Calculations on Pd8Ge3Si [Pmm2] with PBEsol yield a volume of 14.4 Å3/atom.

With vdW-DF-cx, we obtain for AuSn8Sb [C222] (-0.75% biaxial strain in the (010) plane) a near-Fermi-level density of states (DOS, window half-width ≈ 0.2 eV) of 0.461 states/eV per atom.

Calculations on FeB-type YNi [Pnma] (+2.25% [010]/[001] shear strain) with SevenNet-0 (machine-learned potential) yield an energy difference ΔE with respect to the unstrained lattice of 0.523 meV per atom and a stress in shear of 0.369 GPa.

Calculations on AgIn4AuSn4 [C2] (+2.4% biaxial strain in the (010) plane, other dimensions held) with PBEsol yield a direction-averaged in-plane stress σ_ip (positive for tension) of 2.596 GPa.

With PET-OMat-S+D3(BJ) (machine-learned potential), we obtain for HfPtS4 [P2/m] (+0.8% biaxial strain in the (100) plane) a volume of 20.0 Å3/atom.

Calculations on hexagonal Zr-Ti compound ZrTi2 [P6/mmm] with PBEsol yield a lattice parameter a of 4.654 Å, a c of 2.972 Å, a density ρ of 5.569 g cm⁻³, a mean NN distance of 2.782 Å, a shortest Ti–neighbor distance in the first coordination shell of 2.687 Å and a longest Ti–X distance (X = first-shell neighbor) of 3.070 Å.

With LDA, we obtain for Mg6S2Se3Te [P3m1] (remark: without LO-TO splitting) a top zone-centre optical mode of 384 cm⁻¹.

Calculations on cubic PbTiO3 [Pm-3m] with HSE06 yield a calculated lowest direct bandgap of 2.555 eV.

Calculations on ZrPtS4 [P2/m] with PBE+D3(BJ) yield an average electron effective mass of 0.44 m_0.

Calculations on monoclinic In2GaAlO6 (indium gallium aluminum oxide) [Cm] with PBE yield a ΔH_f of -1.81 eV per atom.

Calculations on cubic Pd-Au-Sn compound PdAu2Sn [Fm-3m] with PBEsol yield a volume of 17.6 Å3/atom.

With PBEsol, we obtain for hexagonal Ca-Cd-Pb compound CaCdPb [P-62m] a near-Fermi-level density of states (DOS, window half-width ≈ 0.2 eV) of 0.203 states/eV per atom.